Within DFT-HSE06, a Sb-substituted Ge dangling-bond site (two Ge and one O back-bonds) near the HfO2/Ge(001) interface (d = 0.3 Å into Ge, interface 2: lower Ge(001)/HfO2) (remark: one site in one model; shallow levels aren't counted) is found to have a stable charge across the gap of Ge of 0.00 e.

Within DFT-r2SCAN, oxygen vacancy near the GeO2/Ge(111) interface (3.0 Å from interface 1 in a-GeO2, coordinated by 2 Ge) (remark: one site in one model; shallow levels aren't counted) is found to have a stable charge across the gap of Ge of 0.00 e.

oxygen vacancy near the Al2O3/Ge(001) interface (0.6 Å on the Al2O3 side of interface 2, the lower Ge(001)/Al2O3 interface, site bonded to 1 Al, 2 Ge) was studied in TASK (remark: one site in one model; shallow levels aren't counted), where its stable charge across the gap of Ge equals 0.00 e.

Within TASK, interstitial H near the interface of pseudomorphic Ge on Si(001) (Δz = 4.1 Å into Si from interface 1, 2 Si bonded in the +1 state, 1 Si in the -1 state) (remark: one site in one model; shallow levels aren't counted) is found to have a stable charge across the gap of Ge of -1 e.